Compound	Symmetry	Case	Functional	Theoretical E$_{gap}$ [eV]
tetragonal LaY$_5$Al$_4$(110) surface	P4/mmm	10.0 Å thick layer	HSE12	0.00
trigonal GaAlPAs(11$\bar{2}$0) surface	P3m1	3.9 Å thick layer	HSE06	2.73